First-principles data

formula & system & theory & remark & result \\
\hline
bimolecular gas-phase abstraction step SiH$_{3}$ + WO$_{2}$Cl$_{2}$ → SiH$_{3}$Cl + WO$_{2}$Cl & - & ωB97X-D3(BJ) & - & W-Cl distance (reacting bond in the first reactant) 2.25 Å; W-Cl Mayer bond order (reacting bond in the first reactant) 1.09; Hirshfeld charge on the W in the first reactant 0.78 e \\
the gas-phase protolysis WCl5 + (CH3)2NNH2 → W(CH3N(CH3)NH)Cl4 + HCl & - & ωB97X-D3(BJ) & - & W-Cl distance (reacting bond in the first reactant) 2.30 Å; W-Cl Mayer bond order (reacting bond in the first reactant) 1.10; Hirshfeld charge on the W in the first reactant 0.51 e; H-N distance (reacting bond in the second reactant) 1.01 Å; H-N Mayer bond order (reacting bond in the second reactant) 0.99 \\
first-order saddle point on the gas-phase reaction path from WCl$_{5}$ + SiH$_{3}$NHSiH$_{3}$ to W(N(SiH$_{3}$)$_{2}$)Cl$_{4}$ + HCl & doublet path; second reactant: a molecular model of an imide bridge; surface modeled: silicon nitride & ωB97X-V & - & W-Cl distance (breaking bond) 2.71 Å; W-Cl Mayer bond order (breaking bond) 0.45; H-N distance (breaking bond) 1.47 Å; H-N Mayer bond order (breaking bond) 0.23; W-N distance (forming bond) 2.03 Å; W-N Mayer bond order (forming bond) 0.85 \\
the gas-phase ligand exchange WOCl4 + Al(C2H5)3 → WO(C2H5)Cl3 + Al(C2H5)2Cl & - & ωB97X-D3(BJ) & - & W-Cl distance (reacting bond in the first reactant) 2.28 Å; W-Cl Mayer bond order (reacting bond in the first reactant) 1.10; Hirshfeld charge on the W in the first reactant 0.69 e; Al-C distance (reacting bond in the second reactant) 1.96 Å; Al-C Mayer bond order (reacting bond in the second reactant) 1.03; Hirshfeld charge on the Al in the second reactant 0.57 e \\
reactant-side complex on the gas-phase pathway from WCl$_{5}$ + Si(OH)$_{2}$(OSiH$_{3}$)$_{2}$ to W(OSi(OH)(OSiH$_{3}$)$_{2}$)Cl$_{4}$ + HCl & doublet; second reactant: a molecular model of a geminal silanol; surface modeled: silica & ωB97X-D3(BJ) & - & W-Cl distance (bond that the reaction breaks) 2.31 Å; W-Cl Mayer bond order (bond that the reaction breaks) 1.07; H-O distance (bond that the reaction breaks) 0.97 Å; H-O Mayer bond order (bond that the reaction breaks) 0.89; W-O distance (bond that the reaction forms) 2.18 Å; W-O Mayer bond order (bond that the reaction forms) 0.39 \\
gas-phase transition state leading from WCl$_{5}$ + SiH(NH$_{2}$)$_{3}$ to WHCl$_{4}$ + SiCl(NH$_{2}$)$_{3}$ & doublet path; second reactant: a molecular model of a hydride on nitride; surface modeled: silicon nitride & ωB97X-D3(BJ) & another of the model's groups binds in the highest saddle, which may lie too low & W-Cl distance (breaking bond) 2.51 Å; W-Cl Mayer bond order (breaking bond) 0.60; Si-H distance (breaking bond) 1.63 Å; Si-H Mayer bond order (breaking bond) 0.47; W-H distance (forming bond) 1.82 Å; W-H Mayer bond order (forming bond) 0.44 \\
the gas-phase insertion WO2Cl2 + SiH2 → WO2(SiH2Cl)Cl & - & ωB97X-D3(BJ) & - & W-Cl distance (reacting bond in the first reactant) 2.25 Å; W-Cl Mayer bond order (reacting bond in the first reactant) 1.09; Hirshfeld charge on the W in the first reactant 0.78 e \\
gaseous WCl2Br2 & name: dibromodichlorotungsten & ωB97X-D3(BJ) & - & W-Cl distance (center to ligand) 2.241 Å; W-Br distance (center to ligand) 2.381 Å; Br-W-Br angle 108 degrees; smallest Br-W-Cl angle 109 degrees; largest Br-W-Cl angle 110 degrees; Cl-W-Cl angle 111 degrees \\
product complex for the gas-phase ligand-exchange reaction WOCl$_{4}$ + AlH$_{3}$ → WH(O)Cl$_{3}$ + AlH$_{2}$Cl & S = 0 & ωB97X-D3(BJ) & - & W-Cl distance (bond that the reaction breaks) 4.50 Å; W-Cl Mayer bond order (bond that the reaction breaks) 0.00; Al-H distance (bond that the reaction breaks) 2.68 Å; Al-H Mayer bond order (bond that the reaction breaks) 0.00; W-H distance (bond that the reaction forms) 1.70 Å; W-H Mayer bond order (bond that the reaction forms) 0.91 \\
transition state for the gas-phase abstraction reaction WOCl$_{4}$ + H → WOCl$_{3}$ + HCl & along the doublet reaction coordinate & ωB97X-D3(BJ) & - & W-Cl distance (breaking bond) 2.28 Å; W-Cl Mayer bond order (breaking bond) 1.07; H-Cl distance (forming bond) 2.28 Å; H-Cl Mayer bond order (forming bond) 0.07 \\
TS for the gas-phase reaction of WCl$_{5}$ with cyclo[CH$_{2}$SiH$_{2}$CH$_{2}$SiH$_{2}$] to give W(CH$_{2}$SiH$_{2}$CH$_{2}$SiH$_{2}$Cl)Cl$_{4}$ & doublet path; second reactant: a molecular model of a carbosilane ring of two Si; surface modeled: a low-k organosilicate & ωB97X-V & - & W-Cl distance (breaking bond) 2.35 Å; W-Cl Mayer bond order (breaking bond) 0.95; Si-C distance (breaking bond) 2.24 Å; Si-C Mayer bond order (breaking bond) 0.52; W-C distance (forming bond) 2.27 Å; W-C Mayer bond order (forming bond) 0.69 \\
transition state of the gas-phase reaction WCl5 + cyclo[NHSiH2NHSiH2] → W(cyclo[NSiH2NHSiH2])Cl4 + HCl & doublet path; second reactant: a molecular model of a silazane ring of two Si; surface modeled: silicon nitride & ωB97X-D3(BJ) & - & W-Cl distance (breaking bond) 2.68 Å; W-Cl Mayer bond order (breaking bond) 0.45; H-N distance (breaking bond) 1.46 Å; H-N Mayer bond order (breaking bond) 0.21; W-N distance (forming bond) 1.97 Å; W-N Mayer bond order (forming bond) 0.93 \\
the gas-phase protolysis WCl6 + CH3OH → W(CH3O)Cl5 + HCl & - & ωB97X-D3(BJ) & - & W-Cl distance (reacting bond in the first reactant) 2.27 Å; W-Cl Mayer bond order (reacting bond in the first reactant) 1.17; Hirshfeld charge on the W in the first reactant 0.57 e; H-O distance (reacting bond in the second reactant) 0.96 Å; H-O Mayer bond order (reacting bond in the second reactant) 0.98 \\
the gas-phase protolysis WCl5 + HCOOH → W(HCOO)Cl4 + HCl & - & ωB97X-D3(BJ) & - & W-Cl distance (reacting bond in the first reactant) 2.30 Å; W-Cl Mayer bond order (reacting bond in the first reactant) 1.10; Hirshfeld charge on the W in the first reactant 0.51 e; H-O distance (reacting bond in the second reactant) 0.97 Å; H-O Mayer bond order (reacting bond in the second reactant) 0.95 \\
WCl$_{5}$ + Si$_{2}$H$_{6}$ → WHCl$_{4}$ + SiH$_{3}$SiH$_{2}$Cl ligand-exchange transition state in the gas phase & along the doublet reaction coordinate & ωB97X-D3(BJ) & - & W-Cl distance (breaking bond) 2.50 Å; W-Cl Mayer bond order (breaking bond) 0.53; Si-H distance (breaking bond) 1.76 Å; Si-H Mayer bond order (breaking bond) 0.32; W-H distance (forming bond) 1.76 Å; W-H Mayer bond order (forming bond) 0.57 \\
the gas-phase insertion WO2Cl2 + SiCl2 → WO2(SiCl3)Cl & - & ωB97X-D3(BJ) & - & W-Cl distance (reacting bond in the first reactant) 2.25 Å; W-Cl Mayer bond order (reacting bond in the first reactant) 1.09; Hirshfeld charge on the W in the first reactant 0.78 e \\